When Ca incorporated on the Ti sublattice in tetragonal lead(II) titanate (P4mm) is calculated with DFT-HSE06 (remark: the host's gap is unsure), the (2-/0) level relative to the valence band maximum is 0.32 eV and the (2-/0) level's depth below the conduction band minimum is 2.80 eV.
When the reaction Ir(C2H4)2(Cp)* → Ir(cyclo[CCHCHCHCH])(C2H4)2* + H* on Ir(111) precovered with 3.7 NH per nm² (1.61 nm² cell) is calculated with RPBE//rev-vdW-DF2 (remark: the layer has a lower arrangement that the search missed; the layer rearranges into a lower form than its reference; the search may have missed a lower arrangement of the layer; any barrier to entering the layer is left out), the transition-state energy relative to the gas-phase reactant is 0.98 eV.
When the reaction AlH(Cp)* → AlH* + (Cp)* on Al/Ir-terminated IrAl(110) is calculated with harmonic transition-state theory on optB88-vdW//rev-vdW-DF2 (remark: the same calculation in rev-vdW-DF2 missed its lab check on barriers; an adsorbate's ring lies on the surface, and has nearly left its metal; only an estimate, as no saddle converged), the log10(k_f/s⁻¹) at 200 °C is 6.6, the log10(k_f/s⁻¹) at 300 °C is 7.9 and the log10(k_f/s⁻¹) at 400 °C is 8.7.
When Be incorporated on the In sublattice next to S incorporated on the P sublattice in cubic indium monophosphide (F-43m) (in its lowest form at each charge) is calculated with DD-r2SCAN, the lowest eigenvalue of the elastic dipole tensor in charge state 0 (positive for lattice expansion) is -10.7 eV, the middle principal value of the elastic dipole tensor P_ij at q = 0 (positive = expands the crystal) is -10.7 eV and the largest principal value of the elastic dipole tensor in charge state 0 (positive for lattice expansion) is -9.5 eV.
When the gas-phase protonolysis TS for Sn(CH3O)(CH3)3 + CH3OH → Sn(CH3O)2(CH3)2 + CH4 (singlet path) is calculated with ωB97X-D3(BJ), the absolute value of the imaginary frequency is 1120 cm^-1 and the overall charge on the first reactant's atoms by Hirshfeld (stockholder) partitioning is -0.01 e.
We ran rev-vdW-DF2 on r2SCAN+rVV10 geometries on one Xe atom in amorphous TiSi2O6 (remark: not checked against measurements; a learned potential made the glass; in some cells counted from a lower form of the glass) and found that its activation energy for diffusion, from the most stable site to the top of the easiest path through the glass (median of 5 cells) is 2.85 eV.
When the reaction Ta(NH)I3* → TaNI3* + H* on N-terminated ε-TaN(10-11) is calculated with r2SCAN+rVV10//rev-vdW-DF2 (remark: this method puts whole depositions too far uphill; a pose with a barely broken bond is lower), the reaction energy relative to isolated adsorbed species, without coadsorbate interactions is -2.12 eV.
We ran rev-vdW-DF2 on the band of the bend of OH bonded to Si (mixed with the Si-O stretch of OH bonded to Si; motion of the slab's own bonds; the lower in wavenumber of 2 such; one mode per cell) at the reacting site before the step O-SiMe3* + ZrCl4 → O-ZrCl3* + SiMe3Cl (earlier: SiMe3(NMe2) binds at O-H and loses NMe2 as HNMe2) on α-cristobalite SiO2(101) with a single-silanol density of 4.9 nm⁻² (1.6 nm² cell) (remark: such values missed their lab check in r2SCAN+rVV10) and found that its vibrational frequency in the harmonic approximation is 866 cm^-1.
We ran r2SCAN+rVV10 on the reaction PCl3(g) → PCl2* + Cl* (dissociative adsorption; the two halves go to facing atoms of two dimer rows) at whichever two nearby dimer atoms give the lowest path (bare Ge and bare Ge) on adsorbate-free Ge(001)-(2×1) (2.56 nm² cell) (remark: not checked against measurements) and found that its ΔE_ads before reaction (negative if bound) is -0.94 eV, its overall reaction energy, from the separated reactants to the product is -2.00 eV and its energy of the product at the best site found, relative to the separated reactants is -2.07 eV.
When a Ga vacancy near the interface between Al2O3 and In0.5Ga0.5As(110) (5.0 Å into the In0.5Ga0.5As from interface 1, the upper (110) face of In0.5Ga0.5As against Al2O3, at a site bonded to 4 As, Fermi level at the VBM of In0.5Ga0.5As, against α-Ga) is calculated with DFT-HSE06 (remark: one site in one model; the defect moves or rebonds away from this site; not converged with the cell's size; a hybrid's energy for a metal is a doubtful reference; not checked against measurements), the defect formation energy in charge state 0 is 2.98 eV.
We ran DFT-HSE06 on Gd incorporated on the Ga sublattice in monoclinic GaAl7N8 (Cm) (an ordered alloy, with the pure elements as reservoirs) (remark: the guest's 4f shell is frozen; not checked against measurements) and found that its defect formation energy at mid-gap is 0.20 eV, its preferred defect charge q with the electron chemical potential at mid-gap is 0.00 e, its formation energy (charge +1, Fermi level at VBM) is -0.04 eV and its formation energy (charge 0, Fermi level at VBM) is 0.20 eV.
When the C-H interstitial pair in hexagonal Ru (elemental ruthenium) (P6_3/mmc) (96-site supercell, 2.39 Å apart, sharing 3 host neighbours, C beside 6 Ru, H beside 6 Ru) is calculated with RPBE on rescaled r2SCAN geometries (remark: not checked against measurements), the E_bind (> 0 attractive, < 0 repulsive) is -0.112 eV.
When Nb incorporated on the Si sublattice in 4H-carborundum (4H polytype, charge -1, spin 1, on the quasi-cubic site of Si, about C3v symmetry, nucleus: Si with 4 C at 1.88 to 1.90 Å, 4.52 Å from the atom with the most spin, mean of 3 alike) is calculated with PBEsol on HSE06 geometries (remark: the isotropic part lacks core polarization), the ²⁹Si a_iso is -3.57 MHz and the ²⁹Si anisotropic hyperfine parameter b (with A∥ = a + 2b) is -0.10 MHz.
We ran r2SCAN+rVV10 on a bilayer of ZrSSe (S-Zr-Se from the bottom) on PtSe2 in AbC BaC stacking (sites lettered from the bottom, anions in capitals, strained to a common lattice) (remark: not checked against measurements) and found that its relative stacking energy (AbC AcB set to zero) is -15.48 meV per unit cell, its d_int (distance between the layers' facing atomic planes) is 3.073 Å, its electrostatic potential of the top vacuum region relative to the bottom one is -40.1 mV, its rigid-layer shear (C) mode frequency is 15.1 cm^-1, its interlayer breathing frequency ω_LB in the rigid-layer model is 30.7 cm^-1 and its sheet density of electrons donated by the lower layer to the upper layer is 0.03 ×10¹² cm⁻².
We ran rev-vdW-DF2 on (CH3)3CNH2 adsorbed on Br-precovered Mo(110) with 5.3 Br atoms per nm² (1.12 nm² cell) (remark: this method missed its lab check on clean surfaces; the layer rearranges into a higher form than its reference, and a lower one may exist) and found that its ΔE_ads (negative for stable adsorption) is -0.95 eV and its change in adsorption energy relative to the clean surface (positive = weaker binding) is 0.39 eV.
When an O vacancy next to a H interstitial in hexagonal lanthanum sesquioxide (charge -3, spin 1, on the O site with 4 La at a mean 2.39 Å, about C3v symmetry, nucleus: La with 7 O at 2.36 to 2.87 Å and 1 H at 2.38 Å, 3.76 Å from the atom with the most spin) is calculated with DD-PBE0 on HSE06 geometries (remark: not fully relaxed), the integrated spin magnetization in the atom's Voronoi volume is 0.001 electrons.